Computed values

r2SCAN+rVV10 run on F-43m GaN (111)A/P63/mmc MoSe2 (0001) interface finished: closest atomic contact across the interface = 1.80 angstrom, interfacial dipole shift = -0.0500 eV
r2SCAN+rVV10 run on Fm-3m TiC (100)/P63mc BeO (10-10) interface finished: closest atomic contact across the interface = 2.05 angstrom, interfacial dipole shift = 0.189 eV
r2SCAN+rVV10 run on P63/mmc Lu (10-10)/F-43m ZnS (100) interface finished: closest atomic contact across the interface = 2.62 angstrom, interfacial dipole shift = -2.42 eV
r2SCAN+rVV10 run on Fm-3m Pt (100)/Fm-3m SrSe (100) interface finished: closest atomic contact across the interface = 2.51 angstrom, interfacial dipole shift = 2.47 eV
r2SCAN+rVV10 run on P42/nmc ZrO2 (100)/P3121 AlAsO4 (01-12) interface finished: closest atomic contact across the interface = 1.69 angstrom
r2SCAN+rVV10 run on Pnma Ni3B (010)/Fm-3m Na2Te (111) interface finished: closest atomic contact across the interface = 2.55 angstrom, interfacial dipole shift = 2.23 eV
r2SCAN+rVV10 run on Pbam Ru5Si3 (010)/I41/amd NbBO4 (100) interface finished: closest atomic contact across the interface = 1.67 angstrom, interfacial dipole shift = -0.941 eV
r2SCAN+rVV10 run on I-42d AgInSe2 (101)/P3121 GeO2 (10-10) interface finished: closest atomic contact across the interface = 2.01 angstrom, interfacial dipole shift = -0.758 eV